formula  symmetry  system  expt.  theory  remark  result
rhombohedral Tl4CdP4S  R3m  1 GPa  -  HISS  -  calculated lowest direct bandgap 0.304 eV
SrAl2Te4  I422  -0.75% biaxial strain in the (001) plane  -  WC  -  calculated lowest direct bandgap 1.521 eV
monoclinic ordered Cs1.5K0.5AuAs0.5P0.5  Pm  (001) plane strained biaxially by +1%  -  hybrid DFT (HSE06)  -  calculated lowest direct bandgap 1.508 eV
tetragonal ordered GaP0.25As0.5Sb0.25  P-42m  -  -  PBEsol+D3(BJ)  doubtful: the gap is so narrow that the bands may be crossed or inverted  calculated lowest direct bandgap 0.143 eV
rhombohedral ordered Mg0.5Zn0.5Se  R3m  -  -  SOGGA11-X  -  calculated lowest direct bandgap 4.572 eV
tetragonal AlMg2AgSe4  I-42m  -  -  hybrid DFT (HSE06)  -  calculated lowest direct bandgap 2.913 eV
ZnGa2SiN4  I-42m  -  -  GW (G0W0 from r²SCAN)  -  calculated lowest direct bandgap 4.194 eV
rhombohedral zinc telluride  R-3m  -  ZnTe (zinc blende, F-43m): band gap 2.25 eV  HSE06+D3(BJ)  -  calculated lowest direct bandgap 1.702 eV
In3Ga2P3As2  Imm2  +1% biaxial strain in the (001) plane  -  HISS  -  calculated lowest direct bandgap 1.591 eV; total energy per atom referenced to zero strain 1.763 meV atom⁻¹; avg. in-plane stress (+ = tension) 1.156 GPa
MgCdZnWO6  R3  -  -  EV93  -  calculated lowest direct bandgap 3.159 eV
vacancy-ordered double perovskite Cs2PbCl6  Fm-3m  on the lattice of Cs2GeCl6  -  CAM-B3LYP  -  calculated lowest direct bandgap 5.535 eV
In4Al2AsPSb4  C2  at 3 GPa  -  hybrid DFT (HSE06)  -  calculated lowest direct bandgap 0.895 eV